hexagonal CdBaSe$_{2}$ (space group #194) was studied in SG4, where its lowest optical-branch frequency at the BZ center (negative for an imaginary mode) equals 41.19 cm^-1.

Within r2SCAN, rhombohedral ZrCaSb$_{2}$ (space group #160) is found to have a lowest optical-branch frequency at the BZ center (negative for an imaginary mode) of 111.0 cm^-1.

CuAgB2S2Se2 (space group C2) (+1.6% biaxial strain in the (010) plane, other dimensions held) was studied in r2SCAN, where its lowest optical-branch frequency at the BZ center (negative for an imaginary mode) equals 40.95 cm^-1, its average ε$_{∞}$ equals 7.978 and its orientationally averaged refractive index in the long-wavelength limit equals 2.825.

Within PBEsol, tetragonal AuPt$_{5}$ (space group #123) is found to have a lowest optical-branch frequency at the BZ center (negative for an imaginary mode) of 48.33 cm^-1.